First-principles data

At the DFT (r2SCAN) level, Zr3Si5C8 (space group No. 81) shows a lattice constant a of 4.690 Å, a lattice constant c of 9.044 Å, a density of 4.258 g/cm³ and a mean distance to the nearest neighbour of 1.957 Å. At the PW91 level, CaSrF4 (space group No. 166) shows a mean electronic relative permittivity of 2.271, a long-wavelength refractive index (mean over directions) of 1.507 and a birefringence (extraordinary less ordinary index) of 0.000. At the DFT (PBE) level, Mg3Cd3Cu2O8 (space group Pmm2) shows a density of 6.069 g/cm³, a mean distance to the nearest neighbour of 2.089 Å, a lattice constant a of 3.100 Å, a lattice constant b of 9.180 Å, a lattice constant c of 6.395 Å and a mean distance from the Cu site to its 6 nearest neighbours of 2.242 Å. According to DFT (PBE), a two-dimensional (2D) nanosheet of TiHfSe2Te2 (uniaxial strain of +0.5% parallel to the shortest primitive vector) has a lattice constant a of 3.782 Å, a lattice constant b of 6.513 Å, a mean distance to the nearest neighbour of 2.670 Å, a height between the outermost atoms of 3.346 Å, a shortest distance from Hf to its first shell of neighbours of 2.628 Å and a longest distance from Hf to its first shell of neighbours of 2.906 Å. At the DFT (PBE) level, Ce4AuPdCu2 (space group Pmmm) (at 3 GPa) shows a lattice constant a of 4.155 Å, a lattice constant b of 6.316 Å, a lattice constant c of 6.293 Å, a density of 9.964 g/cm³, a mean distance to the nearest neighbour of 2.934 Å and a shortest distance from Pd to its first shell of neighbours of 3.085 Å. At the DFT (PBEsol) level, Ga2AlInO6 (space group No. 8) (+3.6% axial strain in the [100] direction) shows a calculated band gap of 2.02 eV. At the DFT (r2SCAN) level, HfZrO4 (space group No. 14) shows a lowest optical phonon at the zone centre (negative if imaginary) of 91.81 cm⁻¹. According to WC, PdAuTa2 (space group No. 47) has a volume of 16.4 Å³/atom. According to PET-OMat-S (machine-learned potential), GaCo3NbTa (space group No. 187) has an elastic constant C44 of 61.55 GPa. According to optB88-vdW, 4H-Ge (under biaxial strain of +2.25% in the (10-10) plane) has a lowest optical phonon at the zone centre (negative if imaginary) of 45.19 cm⁻¹. At the PW91 level, CdCl2 (space group No. 58) shows a lowest optical phonon at the zone centre (negative if imaginary) of 47.44 cm⁻¹, a mean electronic relative permittivity of 3.719 and a long-wavelength refractive index (mean over directions) of 1.929. Measurements on CdCl2 (R-3m) find a refractive index of 1.85 (at 589 nm, middle principal value). According to DFT (PBE), Mo4SSe7 (space group No. 156) ((0001) plane strained biaxially by +1%, remaining dimensions unchanged) (remark: doubtful) has an electron effective mass of 0.71 m_e.